First-principles data

Within PBEsol0, AgCu₃O₂ (Cmce) (-1% uniaxial strain along [100]) is found to have a computed smallest direct gap of 2.538 eV.

wurtzite gallium antimonide was studied in BLYP, where its lowest optical phonon at the zone centre (negative if imaginary) equals 42.94 cm⁻¹.

RbTlBi2O4 (C2) was studied in PBE+D3(BJ), where its hole mass (harmonic mean over directions) equals 2.005 m_e.

ordered RuGe₀.₇₅Si₀.₂₅ (R3) (+1% biaxial strain in the (0001) plane) was studied in r2SCAN, where its computed band gap equals 0.18 eV.